{"formula": "YWO4Br", "sg": "C2/m, monoclinic", "xc": "r²SCAN", "absolute value of the nuclear quadrupole coupling constant of bromine [MHz]": 69.7, "highest pure quadrupole resonance frequency of bromine [MHz]": 35.6}
{"formula": "Ba2Sr2Cu", "sg": "P4/mmm", "xc": "r²SCAN", "absolute value of the nuclear quadrupole coupling constant of copper [MHz]": 10.7, "highest pure quadrupole resonance frequency of copper [MHz]": 5.34}